First-principles data

hexagonal MgCN2 (P63/mmc), Au(Mg), 1 in 18 | r2SCAN | net spin moment of the cell: 1 μB | largest spin moment on one atom: 0.425 μB
Mg2HgZnS4 (P3m1) | PBEsol | electron effective mass: 0.17 m_e